Calculated properties

DFT (r2SCAN) gives the (110) beryllium selenide surface [F-43m, #216] (18.3 Å slab model cleaved across an interlayer gap of 1.83 Å, relaxed with (1×1) periodicity, each face ending in Be and Se atoms) (remark: may be a surface state) a depth of the highest filled level below the vacuum level of 6.22 eV.
DFT (r2SCAN) gives the (100) surface of AlSb [F-43m] (18.5 Å slab, with a stepped cut in a cell of 6.18 × 6.18 Å) (remark: the clean faces are a reconstruction, which may need heat to form; may depend on the slab's thickness; may be a surface state) a depth of the highest filled level below the vacuum level of 5.14 eV.